Calculated properties

Within DFT-PBEsol, the Nb-P pair (Nb(W)–P(Se)) in 2H-Se2W (2H phase, experimental lattice parameters, 0 charge state, Cs symmetry) is found to have a ⟨d(P–W)⟩ over 2 W neighbors of the defect P of 2.378 Å.